Simulation summary

We ran HSE06 ΔSCF on r2SCAN geometries on an In atom (neighbours O at 2.08, 2.08, 2.09 and 2.41 Å; H at 1.71 Å; nearest metal Zn at 2.84 Å; 1.71 Å from the defect) at an O vacancy with one H 3.3 Å away (charge -1; as H on metal; the missing O was bonded to 2 In and 2 Zn; the metals nearest to the vacant site are In at 1.6 Å, Zn at 1.8 Å, Zn at 2.0 Å, Zn at 2.3 Å and Zn at 3.6 Å) in amorphous indium gallium zinc oxide with an atomic ratio of In:Ga:Zn = 5:1:6 (remark: not checked against measurements; a learned potential made the glass; it may ionize in a larger cell; metals trap two of the electrons, and in HSE06 such forms are almost never as stable as charge +1; without the cell's charged background, about 0.2 eV higher per unit of positive charge) and found that its indium 3d core-level binding energy minus its mean value in the film without defects is -0.51 eV.
When the Zr_In–O_i complex in c-In2O3 (charge -1, on the In site with 6 O at 2.13 to 2.23 Å, atom: In with 7 O at 2.14 to 2.58 Å, 2.1 Å from the defect) is calculated with r2SCAN ΔSCF (remark: such values missed their lab check, which had only other elements), the indium 3d core-electron binding energy minus its value at the same site in the defect-free lattice is -0.55 eV, the ΔEB(In 3d) relative to the perfect-crystal In site average is -0.54 eV, the initial-state In 3d binding-energy shift with respect to the corresponding site in the pristine crystal is -0.54 eV and the core-hole screening component of the indium 3d XPS chemical shift vs. the same crystallographic site in the defect-free crystal is -0.01 eV.
When an In atom (neighbours O at 2.08, 2.10, 2.11, 2.14 and 2.63 Å; H at 1.98 Å; nearest metal In at 3.31 Å; 1.98 Å from the defect) at an O vacancy holding two H (charge +2; as one H on metal and a hydroxyl; the missing O was bonded to 3 In and 1 Zn; nearest metals In at 2.1 Å, In at 2.1 Å, In at 2.6 Å, Zn at 2.9 Å and In at 3.2 Å) in amorphous InZnO_x (In/Zn = 2/1) is calculated with HSE06 ΔSCF on r2SCAN geometries (remark: not checked against measurements; a learned potential made the glass; without the cell's charged background, about 0.2 eV higher per unit of positive charge), the indium 3d core-level binding energy minus its mean value in the film without defects is -0.16 eV.
When the nearest metal to an H on metal at an O vacancy holding two H (charge 0) in amorphous indium gallium zinc oxide with an atomic ratio of In:Ga:Zn = 10:1:1 is calculated with r2SCAN ΔSCF (remark: not checked against measurements; a learned potential made the glass; some sites include a lasting rearrangement of the glass), the avg. ΔBE(In 3d) (10 In sites, vs. mean In BE of the defect-free film) is 0.04 eV, the lowest In 3d chemical shift from the mean indium binding energy in the defect-free film (10 sites where the atom is indium) is -0.24 eV, the In 3d core-level shift (CLS) from the mean In 3d BE of the defect-free film, maximum across the 10 sites that are In is 0.39 eV, the 1σ spread of the In 3d core-level binding-energy shift over 10 sites where that atom is In is 0.24 eV, the average In 3d BE shift for the 3 sites with 4 O and 1 H nearest neighbors (vs. the In mean in the defect-free film) is 0.00 eV and the average In 3d BE shift for the 5 sites with 5 O and 1 H nearest neighbors (vs. the In mean in the defect-free film) is 0.01 eV.
When an In atom (bonded to 5 O at 2.07 to 2.18 Å; 2.6 Å from the defect's centre; 2.4 Å into the amorphous In2O3 from the interface) at an O vacancy (charge +2; at the interface) in a stack of a-HfO2/a-In2O3 stack is calculated with PBEsol ΔSCF on HSE06 geometries (remark: atoms' shifts narrowly missed their lab check; one small model of the interface; includes a wider rearrangement of the stack), the ΔBE (In 3d, same atom, with defect minus without) is 0.39 eV, the initial-state In 3d binding energy shift relative to the same atom in the defect-free structure is 0.41 eV and the screening part of the defect-induced In 3d core-level shift (same atom, with vs. without the defect) is -0.02 eV.
When an In atom (neighbours O at 2.04, 2.10, 2.10 and 2.23 Å; H at 1.89 Å; nearest metal In at 3.14 Å; 1.89 Å from the defect) at an O vacancy holding one H (charge +1; as H on metal; the missing O was bonded to 4 In; nearest metals In at 2.0 Å, In at 2.2 Å, In at 2.2 Å, In at 2.3 Å and Ga at 3.3 Å) in amorphous indium gallium zinc oxide with an atomic ratio of In:Ga:Zn = 3:2:1 is calculated with LAK ΔSCF on r2SCAN geometries (remark: not checked against measurements; a learned potential made the glass; without the cell's charged background, about 0.2 eV higher per unit of positive charge), the indium 3d core-level binding energy minus its mean value in the film without defects is 0.16 eV.
When an In atom (with a share of the trapped electrons; neighbours O at 2.14, 2.18 and 2.33 Å; nearest metal Zn at 2.70 Å; 1.86 Å from the defect) at an O vacancy holding one H (charge -1; as H on metal; the missing O was bonded to 1 In, 1 Ga and 1 Zn; nearest metals Zn at 1.7 Å, In at 1.9 Å, Ga at 2.3 Å, Ga at 2.6 Å and Ga at 3.1 Å) in InGaZnO4 with an amorphous structure is calculated with HSE06 ΔSCF on r2SCAN geometries (remark: not checked against measurements; a learned potential made the glass; it may ionize in a larger cell; metals trap two of the electrons, and in HSE06 such forms are almost never as stable as charge +1; without the cell's charged background, about 0.2 eV higher per unit of positive charge), the indium 3d core-level binding energy minus its mean value in the film without defects is -0.90 eV.
When an In atom (with a share of the trapped electrons; neighbours O at 2.15, 2.17, 2.21 and 2.27 Å; nearest metal In at 3.02 Å; 1.74 Å from the defect) at an O vacancy holding one H (charge -1; as H on metal; the missing O was bonded to 4 In; nearest metals In at 1.7 Å, In at 2.3 Å, In at 2.4 Å, In at 2.7 Å and In at 3.2 Å) in amorphous InGaO_x (In/Ga = 3/1) is calculated with r2SCAN ΔSCF (remark: not checked against measurements; a learned potential made the glass; it may ionize in a larger cell; metals trap two of the electrons, and in HSE06 such forms are almost never as stable as charge +1; without the cell's charged background, about 0.2 eV higher per unit of positive charge), the indium 3d core-level binding energy minus its mean value in the film without defects is -0.61 eV.